[HSE06-D3(BJ)//r2SCAN+rVV10] β-Si3N4(0001) with 6.0 OH and 6.0 NH per nm², reaction O-H* + Ru(tmm)(CO)3 → O-Ru(CO)3(tmm·H)* (Ru(tmm)(CO)3 = tricarbonyl(trimethylenemethane)ruthenium) at a full inhibitor layer of bis(dimethylamino)dimethylsilane (bound by SiMe2(NMe2)2 + H* → SiC4H12N* + C2H7N; 2.0 per nm²), less one molecule per cell,, 1.50 nm² cell (remark: not checked against measurements; the slab has a lower form): energy of the transition state with respect to the separated reactants = 0.70 eV, barrier height measured from the adsorbed state = 1.50 eV, transition-state energy difference between the inhibited and uninhibited surfaces (inhibited − uninhibited, each at its best site) = -0.12 eV, energy change of reaction from isolated reactants to adsorbed products = -0.44 eV